Q: What does optB88-vdW give for V$_{3}$C in Cmcm, orthorhombic (remark: doubtful: it includes the strain energy of another functional's geometry)?
A: The heat of formation is -0.40 eV per atom.

Task: estimate the rev-vdW-DF2 result for B19 VPt (remark: doubtful: it includes the strain energy of another functional's geometry).
Answer: heat of formation -0.59 eV per atom

Task: estimate the HSE06 result for MoCr$_{8}$ in I4/mmm, tetragonal (remark: doubtful: it includes the strain energy of another functional's geometry).
Answer: heat of formation 0.96 eV per atom

Q: What does PBEsol give for Hf$_{3}$Ta$_{3}$Zr$_{2}$V in R3, rhombohedral?
A: The heat of formation is 0.11 eV per atom.

Task: estimate the PBEsol result for Zr$_{2}$TiVN$_{4}$ in R3m, rhombohedral.
Answer: heat of formation -1.67 eV per atom

Q: What does HSE06 give for Y$_{4}$Ni$_{2}$SiGe$_{3}$ in Cm, monoclinic (remark: doubtful: it includes the strain energy of another functional's geometry)?
A: The heat of formation is -0.91 eV per atom.

Q: What does r2SCAN give for CuIn4 in P4/nbm (remark: doubtful)?
A: The heat of formation is -0.01 eV per atom.

Task: estimate the BEEF-vdW result for Sr$_{2}$Pd$_{3}$CuZn$_{4}$ in P-4m2, tetragonal.
Answer: heat of formation -0.48 eV per atom